DFT results

crystal & case & method & remark & ΔE(molecule → 2 OH) [eV] \\
\hline
one extra H2O molecule (intact or dissociated into two OH groups) in a-InGaZnO4 (cooling rate 270 K/ps) & at a site beside a void where it rests at charge 0 as two hydroxyls, with O bonded to Ga at 2.04 Å, In at 2.15 Å, In at 2.27 Å, and O bonded to Zn at 2.00 Å, In at 2.22 Å, In at 2.35 Å & HSE06 (relaxed in HSE06) & a learned potential made the glass; not checked against measurements, and a related check on crystals missed; one site in one model & -0.32 \\